Si(110), with one H on each top Si atom, band of the symmetric Hf-Cl stretch of Cl bonded to Hf (one mode per cell) at the reacting site after the step Si-H* + HfCl4 → Si-HfCl3* + HCl, 1.3 nm² cell / DFT (PBEsol) (remark: not checked against measurements; the product may have lower forms; rough, from few k-points) / sum of the two in-plane components of the infrared intensity per cell: 0.5 km/mol